DFT results

The band of the C-C stretch of CH bonded to two C and Ru (mixed with the bend of CH bonded to two C and Ru; the 2nd highest in wavenumber of 3 such; one mode per cell) at the reacting site after the step Si-H* + Ru(EtCp)(dmpd) → Si-Ru(EtCp)* + Hdmpd (dmpd = 2,4-dimethylpentadienyl) on Si(100)-(2×1), with one H on each dimer atom (1.2 nm² cell) was studied in rev-vdW-DF2 (remark: not checked against measurements; the product may have lower forms), where its infrared intensity per cell for polarization perpendicular to the surface equals 0.6 km/mol. Within rev-vdW-DF2, the band of the umbrella of CH3 bonded to N (6 modes per cell) at the reacting site after the step N-H* + Hf(NMe2)4 → N-Hf(NMe2)3* + HNMe2 on β-Si3N4(10-10) with 4.5 NH2 and 4.5 NH per nm² (1.3 nm² cell) (remark: not checked against measurements; the product may have lower forms) is found to have an infrared intensity per cell for polarization perpendicular to the surface of 2.2 km/mol. Within DFT-PBEsol, the band of the O-H stretch of weakly hydrogen-bonded OH bonded to two Zn (the higher in wavenumber of 2 such; one mode per cell) at the reacting site before the step O-MoO2Cl* + H2O → O-MoO2(OH)* + HCl (earlier: MoO2Cl2 binds at O-H and loses Cl as HCl) on amorphous InGaZnO<sub>4</sub> surface carrying 6.9 × 10¹⁴ OH/cm² (1.2 nm² supercell) (remark: not checked against measurements; one small patch, and a learned potential made the glass) is found to have an infrared intensity per cell for polarization perpendicular to the surface of 33 km/mol. The band of the symmetric N-H stretch of hydrogen-bonded NH2 bonded to Al (2 modes per cell) at the reacting site after the step N-H* + N-Hf(NH2)3* → (N)2Hf(NH2)2* + NH3 (earlier: HfCl4 binds at N-H and loses Cl as HCl, then NH3 replaces the grafted group's Cl with NH2, releasing HCl (three times)) on AlN(10-10), with one NH2 on each top Al and one H on each top N (0.9 nm² cell) was studied in DFT-PBEsol (remark: not checked against measurements; the product may have lower forms; rough, from few k-points), where its in-plane infrared intensity I<sub>x</sub> + I<sub>y</sub> per cell equals 1100 km/mol. The band of the O-H stretch of weakly hydrogen-bonded OH bonded to Si (the higher in wavenumber of 2 such; 2 modes per cell) at the reacting site before the step O-H* + HfCp(NMe2)3 → O-Hf(NMe2)3* + CpH on hydroxylated (101) face of α-cristobalite SiO<sub>2</sub> with 4.9 OH nm⁻² present as single silanols (1.6 nm² supercell) was studied in rev-vdW-DF2 (remark: not checked against measurements), where its infrared intensity per cell for polarization perpendicular to the surface equals 6.0 km/mol. Within r2SCAN+rVV10, the band of the rock of SiH2 bonded to three Ir (mixed with the symmetric Ir-Si stretch of SiH2 bonded to three Ir; one mode per cell) at the reacting site before the step SiH3* → SiH2* + H* (earlier: SiH4 dissociates at its bond to H) on pristine Ir(111) slab (1.0 nm² supercell) (remark: not checked against measurements; one H had left the Si atom beforehand, which the equation doesn't show) is found to have an infrared intensity per cell for polarization perpendicular to the surface of 7.9 km/mol. Within r2SCAN+rVV10, the band of the skeletal bend at C bonded to three C, Pt and Ru (mixed with the rock of CH2 bonded to C and Ru; Pt-C stretch of CH3 bonded to Pt; the 2nd highest in wavenumber of 4 such; one mode per cell) at the reacting site after the step Pt(MeCp)Me3 → C9H15Pt* + H* (Pt(MeCp)Me3 dissociates at a C-H bond of the ring's methyl) on Ru(0001), with a quarter layer of O in hcp hollows (2×2) (1.0 nm² cell) (remark: not checked against measurements; the product may have lower forms) is found to have an infrared intensity per cell for polarization perpendicular to the surface of 21 km/mol. Within DFT-PBEsol, the band of the antisymmetric Al-O stretch of O bonded to three Al and Mo (mixed with the Al-F stretch of F bonded to Al and Mo; the lower in wavenumber of 2 such; one mode per cell) at the reacting site after the step MoF6 → MoF5* + F* on Al<sub>2</sub>O<sub>3</sub>(0001) (α phase, bare surface) (1.4 nm² supercell) (remark: not checked against measurements; the product may have lower forms; less sure, as it couples to atoms that were held; rough, from few k-points) is found to have an in-plane infrared intensity I<sub>x</sub> + I<sub>y</sub> per cell of 430 km/mol.